Simulation summary

crystal & space group & system & functional & remark & Si-29 contact hyperfine constant [MHz] & ²⁹Si anisotropic HFCC A$_{aniso}$ (A∥ = A$_{iso}$ + 2A_aniso) [MHz] \\
\hline
3C-SiC & - & Au$_{\mathrm{Si}}$ center, 3C polytype, charge +1, spin 1, about C1 symmetry, nucleus: Si with 4 C at 1.87 to 1.88 Å, 1.87 Å from the atom with the most spin & PBEsol on HSE06 geometries & the ground state is unsure; the isotropic part lacks core polarization & 6.05 & 0.11 \\
diamond cubic Si & Fd-3m & Zn on Si's site next to interstitial Ni, charge -1, spin 1/2, about Cs symmetry, nucleus: Si with 4 Si at 2.36 Å, 8.01 Å from the atom with the most spin, mean of 2 alike & DD-PBE0 on HSE06 geometries & the isotropic part lacks core polarization & -8.12 & -1.66 \\